First-principles data

Crystal, Space group, Case, Theory, Remark, Result, experiment
C22H32Te4, P-1, -, rVV10, doubtful: the gap is so narrow that the bands may be inverted, hole effective mass mh* harmonically averaged over directions 1.266 m_e, -
CSe2, P42/mnm, at 2 GPa, LDA, doubtful, hole effective mass mh* harmonically averaged over directions 0.664 m_e, -
Bi2S3, Pccn, -, r²SCAN, -, hole effective mass mh* harmonically averaged over directions 0.523 m_e, -
CsAu, Pm-3m, at 4 GPa, GGA-PBEsol, -, hole effective mass mh* harmonically averaged over directions 0.061 m_e, -
NaAg2AlCl6, Fm-3m, -, MS-B86bl, doubtful, hole effective mass mh* harmonically averaged over directions 1.772 m_e, -
AsS, C2/c, at 3 GPa, LDA, -, hole effective mass mh* harmonically averaged over directions 0.684 m_e, -
Zn4O3S, I-42m, +1.6% uniaxial strain along [110], TASK, -, hole effective mass mh* harmonically averaged over directions 0.642 m_e, -
ZrPtS4, P2/m, -1% biaxial strain in the (100) plane, r2SCAN+D3(BJ), -, hole effective mass mh* harmonically averaged over directions 0.634 m_e; strain energy per atom 2.049 meV per atom; avg. in-plane stress (+ = tension) -1.554 GPa, -
Ag3AsO3, R3c, +0.75% biaxial strain in the (0001) plane, r²SCAN, -, hole effective mass mh* harmonically averaged over directions 1.090 m_e; strain energy per atom 0.355 meV per atom; avg. in-plane stress (+ = tension) 0.680 GPa, -
Cs4Rb4ZnHgBi4, C2/m, -, r²SCAN, doubtful, hole effective mass mh* harmonically averaged over directions 1.266 m_e, -
C4H8N2S2, C2/c, at 4 GPa, r2SCAN+rVV10, -, hole effective mass mh* harmonically averaged over directions 2.729 m_e, -
Al7As4Sb3, R3, +2.4% uniaxial strain along [0001], r²SCAN, -, hole effective mass mh* harmonically averaged over directions 0.245 m_e; strain energy per atom 5.404 meV per atom; axial stress under uniaxial loading (tensile positive) 2.825 GPa, -
ordered Hf0.25Zr0.75O2, P1, +1.5% biaxial strain in the (001) plane, r²SCAN, -, hole effective mass mh* harmonically averaged over directions 1.790 m_e; strain energy per atom 6.755 meV per atom; avg. in-plane stress (+ = tension) 6.673 GPa, -
cinnabar-type HgSe, -, +3.6% shear strain between [11-20] and [1-100], optB88-vdW, -, hole effective mass mh* harmonically averaged over directions 0.896 m_e, "unstrained HgSe (zinc blende, F-43m): hole mass = 0.78 m_e (single value)"
ordered W0.5Mo0.5O3, -, "atomically thin sheet, +1.6% biaxial strain in its plane", TASK, -, hole effective mass mh* harmonically averaged over directions 1.204 m_e, -
Pd3V2S8, P-3m1, -, r2SCAN+D3(BJ), -, hole effective mass mh* harmonically averaged over directions 1.106 m_e, -
C2H8CdI2N4Se2, P21/c, -, r2SCAN+D3(BJ), -, hole effective mass mh* harmonically averaged over directions 2.568 m_e, -
MgSnS3, C2/c, -, r²SCAN, doubtful, hole effective mass mh* harmonically averaged over directions 1.362 m_e, -
In2GaB2N5, R3m, -, LAK, -, hole effective mass mh* harmonically averaged over directions 0.529 m_e, -
GeSe2, I-42d, +0.8% biaxial strain in the (001) plane, TASK, -, hole effective mass mh* harmonically averaged over directions 0.658 m_e, -
BeAs2, C2/c, at 4 GPa, r²SCAN, -, hole effective mass mh* harmonically averaged over directions 0.193 m_e, -
ordered AlP0.2As0.4Sb0.4, I-4m2, on the lattice of Ga5PAs2Sb2, GGA-PBEsol, -, hole effective mass mh* harmonically averaged over directions 0.224 m_e; polycrystalline shear modulus in the Voigt-Reuss-Hill approximation 35.14 GPa; Young's modulus (Voigt–Reuss–Hill average) 90.43 GPa; stiffness matrix element C11 126.0 GPa; stiffness matrix element C12 32.33 GPa, -
LiICl2, P63/mmc, at 2 GPa, r²SCAN, -, hole effective mass mh* harmonically averaged over directions 0.783 m_e; median ħω of optical transitions 6.493 eV, -
LaAlTiO5, C2/c, +1.5% biaxial strain in the (001) plane, GGA-PBEsol, doubtful, hole effective mass mh* harmonically averaged over directions 3.732 m_e, -